crystal  symmetry  case  method  result  lab value
trigonal CaSnRuO6  No. 163  -  r2SCAN meta-GGA  worst-axis resistivity scaling figure of merit ρ0 × λ 47.6 ×10⁻¹⁶ Ω m²; spin polarization of the current 100 %  -
monoclinic Tl3CrBr6  No. 14  -  r²SCAN+U+rVV10 shifted to the HSE06 gap  refractive index in the long-wavelength limit 2.24; high-frequency dielectric constant ε∞ 5.00; RI at 589 nm 2.47; long-wavelength refractive-index anisotropy 0.083; 589 nm birefringence 0.190; direct optical absorption onset E_onset at 1 μm⁻¹ 2.29 eV  -
LaMo2F11  Ibam  -  r²SCAN+U  average net Bader charge per La atom 2.45 e; average net Bader charge per Mo atom 2.69 e; average net Bader charge per F atom -0.71 e  -
orthorhombic Sr2InGaTe5  No. 36  -  r²SCAN+rVV10  formation energy relative to the convex hull 38 meV per atom; cohesive energy of the solid 3.56 eV atom⁻¹; crystal density 5.63 g/cm3; formation energy per atom including spin-orbit coupling -1.099 eV atom⁻¹  -
monoclinic Y2Pt2In3  No. 12  -  r2SCAN meta-GGA  worst-axis resistivity scaling figure of merit ρ0 × λ 17.7 ×10⁻¹⁶ Ω m²  -
cubic Ga3AlSb4  No. 215  -  r²SCAN+SOC  SOC-corrected r2SCAN band gap 0.53 eV  -
monoclinic NaH2AsO4·H2O  No. 11  -  r²SCAN+rVV10  band gap pressure coefficient 65.9 meV/GPa; calculated hydrostatic deformation potential of the gap (dE_g/dlnV) -2.31 eV; calculated volume deformation potential of the minimum direct band gap -2.81 eV; bulk modulus B 35.1 GPa  -
tetragonal P4N4Br8  No. 86  -  r²SCAN+rVV10  number of 3p electrons per phosphorus atom in filled states 1.7; centre of gravity of the occupied P 3p states with respect to the top of the valence band -5.53 eV; number of 2p electrons per nitrogen atom in filled states 4.3; centre of gravity of the occupied N 2p states with respect to the top of the valence band -3.08 eV; number of 4p electrons per bromine atom in filled states 5.1; centre of gravity of the occupied Br 4p states with respect to the top of the valence band -1.83 eV  -
tetragonal Cs2KCu2F7  No. 139  -  r²SCAN+U  enthalpy of formation -2.48 eV atom⁻¹  -
orthorhombic Gd3OsO7  No. 38  -  r2SCAN meta-GGA  magnetization M 0.64 Bohr magnetons per atom  -
monoclinic Li3Lu(BO3)2  No. 14  -  r²SCAN shifted to the HSE06 gap  refractive index for 589 nm light polarised parallel to the b-axis 1.66; n(589 nm) at 28° from c 1.67; refractive index n at 57° from [100] (λ = 589 nm) 1.69  -
orthorhombic ScNbCo2Sb2  No. 31  -  r2SCAN meta-GGA  avg. Bader vol. (Sc) 11.0 Å^3; avg. Bader vol. (Nb) 15.1 Å^3; avg. Bader vol. (Co) 15.4 Å^3; avg. Bader vol. (Sb) 25.0 Å^3  -
hexagonal CaY2Al6  No. 191  -  r2SCAN meta-GGA  plasma energy 4.56 eV; Fermi-surface rms average of vF 6.68 ×10⁵ m/s; ρ0λ product 16.3 ×10⁻¹⁶ Ω m²; ħω_p,min 4.01 eV; largest principal value of ωp 5.50 eV; resistivity scaling figure of merit ρλ for the best axis 11.9 ×10⁻¹⁶ Ω m²  -
trigonal CuAuNb2S4  No. 164  -  r2SCAN meta-GGA  size of the Nb NMR quadrupolar coupling CQ 42.3 MHz; Nb NQR frequency ν_NQR (highest line) 7.05 MHz  -
cubic Sc3Al5O12  No. 230  -  r2SCAN meta-GGA  formation energy relative to the convex hull 27 meV per atom; cohesive energy of the solid 6.69 eV atom⁻¹; crystal density 3.86 g/cm3  -
monoclinic K2Ce2MgSe6  No. 12  -  r²SCAN+rVV10 shifted to the HSE06 gap  calculated optical absorption onset relative to Eg 0.14 eV; direct optical absorption onset E_onset at 10 μm⁻¹ 2.29 eV; direct optical absorption coefficient α at λ = 589 nm 0.22 per μm; ideal PCE at 0.5 μm absorber thickness (direct transitions only) 18.3 %  -
tetragonal BaPdPtSn2  No. 119  -  r2SCAN meta-GGA  EFG tensor eigenvalue Vzz for Ba -6.53 ×10²¹ V/m²; η of the EFG at Ba 0.00; size of the Ba NMR quadrupolar coupling CQ 37.2 MHz; Ba NQR frequency ν_NQR (highest line) 18.6 MHz; EFG tensor eigenvalue Vzz for Pd 2.58 ×10²¹ V/m²; η of the EFG at Pd 0.00  -
trigonal Cs3KAu2H6  No. 164  -  r²SCAN+rVV10  enthalpy of formation -0.26 eV atom⁻¹  -
tetragonal Cs2CuH5  No. 107  -  r²SCAN shifted to the HSE06 gap  index of refraction at 589 nm for light polarized perpendicular to the c-axis 1.81; refractive index along the c axis at 589 nm 1.84  -
orthorhombic RhPt2Zn8  No. 71  -  r2SCAN meta-GGA  L* value 79; CIELAB a* (+ red, − green) 0.00; b* coordinate in CIELAB colour space 7; C* 7  -
tetragonal Pd12GaSn3  No. 123  119Sn Mössbauer spectrum  r2SCAN meta-GGA  average isomer shift relative to CaSnO3 or SnO2 1.69 mm/s  -
Rb3Y2AcSe6  C2/m  -  r²SCAN+rVV10  enthalpy of formation -2.04 eV atom⁻¹  -
rhombohedral Tl3U3VS8  No. 166  -  r²SCAN+rVV10  first-neighbor distance r(V–S) 2.59 angstrom; first-neighbor distance r(U–S) 2.72 angstrom; first-neighbor distance r(Tl–S) 3.18 angstrom  -
tetragonal Pd12GeBi3  No. 123  -  r2SCAN meta-GGA  450 nm reflectance 65 %; 550 nm reflectance 67 %; 633 nm reflectance 66 %; 650 nm reflectance 66 %  -
orthorhombic TiTaB  No. 63  -  r2SCAN meta-GGA  C_abs/V of a small sphere in water (400–700 nm) 12 μm²/μm³; C_abs/V of a small sphere in water (700–1350 nm) 5.8 μm²/μm³  -
hexagonal Zr2Co4P3  No. 189  -  r2SCAN meta-GGA  average net Bader charge per Zr atom 1.71 e; average net Bader charge per Co atom -0.13 e; average net Bader charge per P atom -0.97 e  -
orthorhombic potassium calcium iodide (KCaI3)  No. 63  -  r²SCAN+rVV10  formation energy relative to the convex hull 0.0 meV per atom; cohesive energy of the solid 3.30 eV atom⁻¹; crystal density 3.88 g/cm3; formation energy per atom including spin-orbit coupling -1.781 eV atom⁻¹  density = 3.81 g/cm³
Y2Ag3ScS6  C2/m  -  r2SCAN meta-GGA  effective mass of electrons 1.00 mₑ  -
orthorhombic CaNiGa2  No. 63  -  r2SCAN meta-GGA  spectral position of the reflectivity minimum 480 nm; reflectance at the dip 43 %  -
hexagonal NbNi6Ga  No. 187  -  r2SCAN meta-GGA  nearest-neighbour spacing d(Ni–Ni) 2.45 angstrom; first-neighbor distance r(Nb–Ni) 2.54 angstrom; first-neighbor distance r(Ni–Ga) 2.54 angstrom  -
monoclinic Ba2CaCuFe2F14  No. 15  -  r²SCAN+U  number of 5p electrons per barium atom in filled states 6.0; centre of gravity of the occupied Ba 5p states with respect to the top of the valence band -9.52 eV; number of 3d electrons per copper atom in filled states 9.1; centre of gravity of the occupied Cu 3d states with respect to the top of the valence band -2.47 eV; number of 3d electrons per iron atom in filled states 5.5; centre of gravity of the occupied Fe 3d states with respect to the top of the valence band -5.46 eV  -
tetragonal Co5Zn2GeB2  No. 127  -  r2SCAN meta-GGA  number of 4p electrons per germanium atom in filled states 3.1; Ge 4p-band center vs. EF (occupied states) -4.82 eV; number of 2p electrons per boron atom in filled states 2.8; B 2p-band center vs. EF (occupied states) -4.85 eV  -